Simulation summary

According to DFT-r2SCAN, a Ga atom (bonded to 4 O at 1.85 to 1.91 Å) in amorphous InGaZnO4 with a low mass density of 5.53 g cm⁻³ (defect-free, melt-quenched sample 1) (remark: such values missed their lab check; a learned potential made the glass) has a ⁷¹Ga quadrupole coupling C_Q (eQV_zz/h) of 14.0 MHz and an EFG asymmetry parameter η of 0.60.